Simulation summary

| Formula | Space group | System | Method | Result |
|---|---|---|---|---|
| MgGaAl | I41/amd | - | DFT (r2SCAN) | volume per atom 17.8 Å³/atom |
| CdBe₂Se₃ | Cmc2₁ | - | r2SCAN+rVV10 | E_f -0.85 eV atom⁻¹ |
| Cr₃Ir₇ | Amm2 | - | DFT (r2SCAN) | largest local moment 2.13 μ_B; net magnetization 0.00 T; abs((N_↑ − N_↓)/(N_↑ + N_↓)) at EF 0.00 % |
| chalcopyrite MgSiP₂ | - | - | Boltzmann equation in r2SCAN | wave-like tunneling fraction of the lattice thermal conductivity at 300 K from the Boltzmann transport equation with r2SCAN 0.85 %; ratio of κL in the most conductive direction to that in the least conductive at 300 K (Boltzmann transport, r²SCAN) 1.02; lowest directional κL at 300 K (r2SCAN, phonon BTE) 26.06 W m-1 K-1; average phonon broadening relative to mode frequency at 300 K from the BTE with the r2SCAN functional 0.58 %; BTE-calculated mean phonon thermal conductivity κph at 300 K using the r²SCAN functional 26.46 W m-1 K-1 |
| Li₂HgGeO₄ | I4̄2m | - | DFT (r2SCAN) | hydrostatic charge constant (dh) 0.0 pC/N; largest shear piezoelectric strain constant 14.4 pC/N; maximum thickness-shear mode (TSM) coupling k² 10.5 % |
| CuPt-ordered GaAlAs2 | R3m | - | r2SCAN+rVV10 with the gap of HSE06, with independent particles | imaginary part of the film's refractive index at 365 nm 1.00; film refractive index at 365 nm 4.02 |
| Hf₆In₂N | P3̄m1 | (0001) surface plane | DFT (r2SCAN) | E_vac − EF 4.16 eV |
| AgIn5Te8 | P-42m | - | phonons at Γ and the response to a field (r2SCAN+rVV10) | low-frequency dielectric constant used as input to AMSET 12.5; effective polar phonon frequency in energy units 16 meV |
| ScGa₃N₄ | Cm | temperature: 300 | hybrid DFT (HSE06) | largest eigenvalue of the κl tensor at 300 K (HSE06 + BTE) 83.51 W m-1 K-1; isotropic average of κl at 300 K in the absence of isotopic disorder (HSE06 Boltzmann transport calculation) 72.42 W m-1 K-1; HSE06-BTE ratio of four-phonon to total scattering for heat-conducting modes at T = 300 K 3.0 %; phonon mean free path at 50% cumulative lattice thermal conductivity at 300 K (BTE, HSE06) 173.2 nm; κL along a at 300 K (HSE06, BTE) 63.97 W m-1 K-1; HSE06-BTE κl ∥ b at 300 K 83.51 W m-1 K-1 |
| AgBr₂ | C2/m | - | r2SCAN+rVV10 | E_f -0.30 eV atom⁻¹ |
| silinaite (NaLiSi₂O₅·2H₂O) | - | - | DFT (r2SCAN) | shear elastic modulus 39 GPa; modulus of elasticity in tension 95 GPa |
| VN | Fm3̄m | start: r²SCAN | G0W0 from r2SCAN | G0W0 electron lifetime at 2 eV 2.38 fs; electron IMFP at 2 eV (G0W0) 1.3 nm; hot-hole lifetime at 2 eV (G0W0) 2.9 fs; inelastic scattering length of holes at 2 eV in the G0W0 approximation 2.2 nm; electron IMFP at 5 eV (G0W0) 0.2 nm |
| Sr₄Te₃ | Pm3̄m | - | DFT (r2SCAN) | volume per atom 42.2 Å³/atom |
| AgIn₂AsS₂ | I4̄m2 | - | TASK | calculated difference between the minimum direct gap and the fundamental gap with the TASK functional 0.00 eV |
| Al₂SiSe | I4̄2d | - | HSE06+D3 | E_f -0.31 eV atom⁻¹ |
| Ru₃Ir₇ | C2/m | - | DFT (r2SCAN) | shear elastic modulus 247 GPa; modulus of elasticity in tension 606 GPa |
| Be₂Ge₂Sb₃P | C2 | - | DFT (r2SCAN) | E_f -0.05 eV atom⁻¹ |
| Ti3ON | R3c | - | DFT (r2SCAN) | spread of the SC gap Δ(k) over the FS (r2SCAN, incl. any SOC correction) 15 %; clean-limit London penetration depth (r2SCAN, with any spin-orbit correction) 82 nm; ξ0 (clean limit, r2SCAN + any SOC correction) 28 nm; λep⟨(ħω)²⟩ in r²SCAN, including any correction for spin–orbit coupling 957 meV²; logarithmic average phonon frequency ω_log in r2SCAN, including any spin-orbit correction 31.6 meV; superconducting thermodynamic critical field Bc at T = 0 K 113 mT |
| double perovskite Ba₂NiMoO₆ | - | - | HSE06 with independent particles | Abbe number from the HSE06 band structure 17.5; electronic dielectric constant ε∞ (HSE06, IPA) 5.06; HSE06 absorption coefficient at 193 nm 38.09 per μm |
| Mg₂Co₃AlS₈ | R3̄m | - | DFT (r2SCAN) | E_f -0.92 eV atom⁻¹ |
| AgBS2 | I-42d | - | DFT (r2SCAN) | ρ_calc 4.70 g/cm³; decomposition energy (negative if stable) 44 meV atom⁻¹; energy of cohesion 4.07 eV atom⁻¹ |
| Tc₃Tl₂S₂ | C2/m | - | r2SCAN+rVV10 | volume per atom 19.1 Å³/atom |
| Al₂Ge₄O₁₀(O₂) | P1̄ | (0 0 1) surface plane | r2SCAN+rVV10 | ionization potential 7.53 eV |
| SrBiSe2F | P21/m | temperature: 900, bands: hse06, carriers: electrons, doping: 19 | strained cells' levels (r2SCAN, without spin-orbit coupling) | conduction-band deformation potential 4.4 eV |